Computed values

## La2Pt4GeSi3 (P-4m2)
r²SCAN results
cell length a: 4.335 angstrom
unit-cell parameter c: 9.879 angstrom

## CoPt5Cu4 (P4/mmm), (101) surface, 10.8 Å film
HSE results
remark: doubtful: the cells may differ in a second way, such as a distortion that only some of them made, so their differences needn't come from the stated change
density of states within about 0.2 eV of the Fermi energy: 0.365 states/eV per atom
spin polarisation of the electronic states near the Fermi level: -3.02 %
largest atomic spin magnetic moment: 2.471 μ_B

## TaMo2Si6 (#12), (100) surface, 11.8 Å film
GGA-PBEsol results
WF: 4.88 eV

## ordered Mg0.5Hg0.5I (#166)
HSE results
calculated energy gap: 3.58 eV

## Sc6Co3AsP2 (#5)
r²SCAN results
ΔHf: -0.92 eV/atom

## La2Cu3GaGe4 (#115), germanium-site indium (In_Ge) (site 1 of 3), 1 in 16
GGA-PBEsol results
substitution energy: 0.50 eV

## In5GaP3Sb3 (P3m1), Se substituting for Sb (site 1 of 3), 1 in 9
BLYP+D3 results
remark: doubtful: it includes the strain energy of another functional's geometry
substitution energy: -0.88 eV

## V3Pd6Cu2Ag (#65)
LDA results
remark: doubtful: it includes the strain energy of another functional's geometry
energy relative to the composition-weighted average of VPd2Ag and VPd2Cu in their P4/mmm forms: 14.84 meV/atom

## ZrTi2AgN (P4/mmm)
HSE results
ΔHf: -0.80 eV/atom

## PtSeTe (#164)
rVV10 results
density of states within about 0.4 eV of the Fermi energy: 0.381 states/eV per atom

## CsNa2H2F (#71)
r²SCAN results
directionally averaged hole effective mass (harmonic mean): 1.066 m_0

## Ag7Al (#225), aluminum-site thallium (Tl_Al), 1 in 4
LDA results
remark: doubtful: it includes the strain energy of another functional's geometry
substitution energy: 0.73 eV

## SrBiO2Br (#11), (110) surface, 10.8 Å film
GGA-PBEsol results
E_vac − E_CBM: 2.78 eV

## RbUCuS3 (Cmcm), Pb substituting for Cu, 1 in 6
GGA-PBEsol results
density of states within about 0.4 eV of the Fermi energy: 1.002 states/eV per atom
spin polarisation of the electronic states near the Fermi level: 88.71 %
net μ_spin per cell: 13 μ_B
largest atomic spin magnetic moment: 1.863 μ_B

## CsCd4P3 (#123), phosphorus-site tin (Sn_P) (4-fold site), 1 in 12
HSE results
remark: doubtful: the cells may be in different spin or electronic states, so their differences needn't come from the stated change
calculated largest energy gap near the Fermi level: 0.534 eV

## PdCu2 (I4/mmm), neutral Cu vacancy, 27-atom cell, Pd-rich
GGA-PBEsol results
energy of formation: 1.06 eV